Calculated properties

A Zn atom (bonded to 4 O; 3.33 Å from the defect) at an O vacancy holding one H (charge +1; as H on metal; the missing O was bonded to 2 In and 1 Zn; nearest metals Zn at 2.0 Å, In at 2.1 Å, In at 2.5 Å, Zn at 2.8 Å and Zn at 3.2 Å) in amorphous indium zinc oxide with an atomic In:Zn ratio of 1:5 was studied in HSE06 on r2SCAN geometries (remark: such values missed their lab check; a learned potential made the glass), where its ⁶⁷Zn quadrupolar coupling constant C_Q equals 17.5 MHz.

A Zn atom (bonded to 4 O; 2.72 Å from the defect) at interstitial H (charge -1; as H on metal; nearest metals Zn at 1.6 Å, In at 2.6 Å, Zn at 2.7 Å, Ga at 3.1 Å and Zn at 3.1 Å) in a-InGaZnO (In:Ga:Zn = 5:1:6) was studied in HSE06 on r2SCAN geometries (remark: such values missed their lab check; a learned potential made the glass; usually not the lowest form at this charge; includes a lasting rearrangement of the glass), where its ⁶⁷Zn quadrupolar coupling constant C_Q equals 23.2 MHz.

Within DFT-r2SCAN, a Zn atom (bonded to 4 O; 2.80 Å from the defect) at an O vacancy (charge +2; the missing O was bonded to 1 Ga and 3 Zn; nearest metals Ga at 2.2 Å, Zn at 2.7 Å, Zn at 2.8 Å, Zn at 2.8 Å and Zn at 3.1 Å) in amorphous gallium zinc oxide with an atomic Ga:Zn ratio of 1:1 (remark: such values missed their lab check; a learned potential made the glass; includes a lasting rearrangement of the glass) is found to have a ⁶⁷Zn quadrupolar coupling constant C_Q of -12.9 MHz and an electric-field-gradient (EFG) asymmetry η of 0.73.

Within LAK on r2SCAN geometries, a Zn atom (bonded to 4 O; 3.90 Å from the defect) at interstitial H (charge -1; as H on metal; nearest metals Zn at 1.7 Å, Zn at 1.8 Å, Zn at 2.8 Å, Zn at 3.3 Å and Zn at 3.4 Å) in amorphous gallium zinc oxide with an atomic Ga:Zn ratio of 1:5 (remark: such values missed their lab check; a learned potential made the glass; usually not the lowest form at this charge) is found to have a ⁶⁷Zn quadrupolar coupling constant C_Q of -25.5 MHz.

A Zn atom (bonded to 4 O and 1 H; to 4 O without the defect; 1.96 Å from the defect) at an O vacancy holding one H (charge -1; as H on metal; the missing O was bonded to 2 In, 1 Ga and 1 Zn; nearest metals In at 1.8 Å, In at 2.2 Å, Ga at 2.4 Å, Zn at 2.8 Å and Zn at 3.4 Å) in amorphous In-Ga-Zn oxide (In:Ga:Zn = 2:1:3) was studied in DFT-r2SCAN (remark: such values missed their lab check; a learned potential made the glass; it may ionize in a larger cell; metals trap two of the electrons, and in HSE06 such forms are almost never as stable as charge +1; includes a lasting rearrangement of the glass), where its ⁶⁷Zn quadrupolar coupling constant C_Q equals -29.8 MHz and its electric-field-gradient (EFG) asymmetry η equals 0.51.

Within LAK on r2SCAN geometries, a Zn atom (bonded to 4 O; 3.86 Å from the defect) at interstitial H (charge +1; as a hydroxyl; nearest metals Zn at 2.4 Å, In at 2.6 Å, In at 2.7 Å, In at 2.8 Å and Zn at 2.8 Å) in amorphous indium zinc oxide with an atomic In:Zn ratio of 5:1 (remark: such values missed their lab check; a learned potential made the glass) is found to have a ⁶⁷Zn quadrupolar coupling constant C_Q of 24.9 MHz.

A Zn atom (bonded to 4 O at 1.84 to 2.06 Å) in amorphous indium zinc oxide with an atomic In:Zn ratio of 1:1 (melt-quench model no. 5, without defects) was studied in LAK on r2SCAN geometries (remark: such values missed their lab check; a learned potential made the glass), where its ⁶⁷Zn quadrupolar coupling constant C_Q equals -27.7 MHz.

Within LAK on r2SCAN geometries, a Zn atom (bonded to 3 O and 1 H; to 5 O without the defect; 1.91 Å from the defect) at an O vacancy holding one H (charge +1; as H on metal; the missing O was bonded to 2 Ga and 2 Zn; nearest metals Ga at 2.2 Å, Zn at 2.4 Å, Ga at 2.4 Å, Zn at 2.6 Å and Ga at 3.5 Å) in amorphous gallium zinc oxide with an atomic Ga:Zn ratio of 2:1 (remark: such values missed their lab check; a learned potential made the glass) is found to have a ⁶⁷Zn quadrupolar coupling constant C_Q of 28.9 MHz.

A Zn atom (bonded to 3 O; to 4 O without the defect; 2.51 Å from the defect) at interstitial H (charge -1; as a hydroxyl; nearest metals Ga at 2.4 Å, Zn at 2.5 Å, Ga at 2.8 Å, In at 2.8 Å and Zn at 3.0 Å) in a-InGaZnO (In:Ga:Zn = 1:4:1) was studied in LAK on r2SCAN geometries (remark: such values missed their lab check; a learned potential made the glass; metals trap two of the electrons, and in HSE06 such forms are almost never as stable as charge +1), where its ⁶⁷Zn quadrupolar coupling constant C_Q equals 22.8 MHz.

Within LAK on r2SCAN geometries, a Zn atom (bonded to 5 O at 1.99 to 2.15 Å) in a-InGaZnO (In:Ga:Zn = 2:1:1) (melt-quench model no. 8, without defects) (remark: such values missed their lab check; a learned potential made the glass) is found to have a ⁶⁷Zn quadrupolar coupling constant C_Q of 19.6 MHz.

Within LAK on r2SCAN geometries, a Zn atom (bonded to 4 O; 3.81 Å from the defect) at interstitial H (charge -1; as H on metal; nearest metals In at 1.9 Å, In at 1.9 Å, Ga at 3.2 Å, Ga at 3.3 Å and Ga at 3.3 Å) in a-InGaZnO (In:Ga:Zn = 3:1:1) (remark: such values missed their lab check; a learned potential made the glass; usually not the lowest form at this charge) is found to have a ⁶⁷Zn quadrupolar coupling constant C_Q of 34.3 MHz.

Within DFT-r2SCAN, a Zn atom (bonded to 5 O; to 4 O without the defect; 3.22 Å from the defect) at an O vacancy holding one H (charge -1; as H on metal; the missing O was bonded to 3 In; nearest metals In at 1.8 Å, In at 2.0 Å, In at 3.0 Å, In at 3.5 Å and Zn at 3.5 Å) in amorphous In-Zn oxide (In:Zn = 2:1) (remark: such values missed their lab check; a learned potential made the glass; it may ionize in a larger cell; metals trap two of the electrons, and in HSE06 such forms are almost never as stable as charge +1; includes a lasting rearrangement of the glass) is found to have a ⁶⁷Zn quadrupolar coupling constant C_Q of -17.8 MHz and an electric-field-gradient (EFG) asymmetry η of 0.73.

A Zn atom (bonded to 2 O and 1 H; to 3 O without the defect; 1.51 Å from the defect) at an O vacancy with one H 2.1 Å away (charge -1; as H on metal; the missing O was bonded to 1 In, 1 Ga and 1 Zn; the metals nearest to the vacant site are Zn at 1.5 Å, Ga at 1.6 Å, In at 2.4 Å, Ga at 3.1 Å and Zn at 3.3 Å) in a-InGaZnO (In:Ga:Zn = 1:3:2) was studied in LAK on r2SCAN geometries (remark: such values missed their lab check; a learned potential made the glass; the structure isn't a minimum in HSE06; metals trap two of the electrons, and in HSE06 such forms are almost never as stable as charge +1; the sign means little, as η is near 1), where its ⁶⁷Zn quadrupolar coupling constant C_Q equals -17.6 MHz.

Within LAK on r2SCAN geometries, a Zn atom (bonded to 4 O; to 5 O without the defect; 3.86 Å from the defect) at an O vacancy holding one H (charge +1; as H on metal; the missing O was bonded to 3 Ga; nearest metals Ga at 1.7 Å, Ga at 2.7 Å, Ga at 2.8 Å, Ga at 3.1 Å and Ga at 3.4 Å) in amorphous gallium zinc oxide with an atomic Ga:Zn ratio of 5:1 (remark: such values missed their lab check; a learned potential made the glass) is found to have a ⁶⁷Zn quadrupolar coupling constant C_Q of 39.2 MHz.

A Zn atom (bonded to 4 O; to 5 O without the defect; 2.99 Å from the defect) at interstitial H (charge +1; as a hydroxyl; nearest metals Zn at 2.4 Å, In at 2.5 Å, Zn at 2.5 Å, In at 2.6 Å and Zn at 3.0 Å) in amorphous indium zinc oxide with an atomic In:Zn ratio of 1:3 was studied in DFT-r2SCAN (remark: such values missed their lab check; a learned potential made the glass), where its ⁶⁷Zn quadrupolar coupling constant C_Q equals 23.0 MHz and its electric-field-gradient (EFG) asymmetry η equals 0.58.

A Zn atom (bonded to 4 O; 3.86 Å from the defect) at an O vacancy holding one H (charge -1; as H on metal; the missing O was bonded to 2 Ga and 2 Zn; nearest metals Zn at 1.8 Å, Zn at 2.2 Å, Ga at 2.7 Å, Ga at 3.1 Å and Ga at 3.4 Å) in a-InGaZnO (In:Ga:Zn = 1:3:6) was studied in HSE06 on r2SCAN geometries (remark: such values missed their lab check; a learned potential made the glass; it may ionize in a larger cell; metals trap two of the electrons, and in HSE06 such forms are almost never as stable as charge +1), where its ⁶⁷Zn quadrupolar coupling constant C_Q equals -28.4 MHz.